Simulation summary

r2SCAN+rVV10 gives orthorhombic intermetallic CaAu (Cmcm, no. 63) a share of sunlight that a flat surface absorbs of 39 %, a plasmonic quality −ε1/ε2 at 633 nm of 0.83 and a reflectance at 633 nm of 62 %.